## Hg$_2$Pb$_2$STe$_3$ in R3m
revPBE0+SOC results
calculated band gap: 0.58 eV